Calculated properties

Q: What does r2SCAN+rVV10 give for AgTe2Tm (space group I41/amd)?
A: The mean atomic volume is 28 Å^3/atom.